compound & symmetry & system & theory & remark & result \\
\hline
Ir2BC3 & Fmm2 & - & GGA-PBEsol & - & average DOS within approximately ±0.4 eV of the Fermi level 0.231 states/eV per atom; Voigt–Reuss–Hill shear modulus 204.7 GPa; transverse sound velocity v$_{t}$ of the polycrystalline aggregate 3.893 km/s; Debye temperature from elastic constants 621.2 K \\
Ir8Ni3 & C2/m & +1.5% uniaxial strain along [001] & MS-B86bl & - & average DOS within approximately ±0.4 eV of the Fermi level 1.175 states/eV per atom \\
PtPdV6Si4 & Pm & -1% uniaxial strain along [010] & HSE & - & average DOS within approximately ±0.4 eV of the Fermi level 0.418 states/eV per atom; E$_{strain}$ 0.660 meV atom⁻¹; σ (uniaxial, tension positive) -1.468 GPa \\
Au$_{8}$AgSn$_{2}$ & C2/m & [100] axis strained by -1.5%, remaining dimensions unchanged & SG4 & - & average DOS within approximately ±0.4 eV of the Fermi level 0.290 states/eV per atom \\
In5Ga3N4As4 & R3m & - & r²SCAN & - & average DOS within approximately ±0.4 eV of the Fermi level 0.081 states/eV per atom \\
In7GaN5Sb3 & R3m & - & GGA-PBEsol & - & average DOS within approximately ±0.4 eV of the Fermi level 0.256 states/eV per atom \\
NbC & Immm & lattice fixed to that of NbB & MS0 & - & average DOS within approximately ±0.4 eV of the Fermi level 0.383 states/eV per atom \\
Sc$_{5}$Ge$_{3}$ & P6$_{3}$/mcm & ε$_{biax}$ = +3% in the (0001) plane & WC & doubtful: the average over energy may be far from the value at the Fermi level itself, and can even change the other way & average DOS within approximately ±0.4 eV of the Fermi level 0.772 states/eV per atom \\
CuIrAl$_{10}$ & Pmmm & shear strain of +2.25% between the [010] and [001] directions & GGA-PBEsol & - & average DOS within approximately ±0.4 eV of the Fermi level 0.339 states/eV per atom; E$_{strain}$ 0.779 meV atom⁻¹; tangential stress 0.710 GPa \\
WSe$_{2}$ & Pmn2$_{1}$ & under 8 GPa pressure & r2SCAN+rVV10 & - & average DOS within approximately ±0.4 eV of the Fermi level 0.249 states/eV per atom; H − H(P-6m2) 13.60 meV atom⁻¹ \\
MgLaPtIn3 & Pmma & - & GGA-PBEsol & - & average DOS within approximately ±0.4 eV of the Fermi level 0.368 states/eV per atom \\
FeCo$_{4}$Pd$_{8}$ & C2/m & under 8 GPa pressure & GGA-PBEsol & doubtful: the average over energy may be far from the value at the Fermi level itself, and can even change the other way & average DOS within approximately ±0.4 eV of the Fermi level 1.031 states/eV per atom \\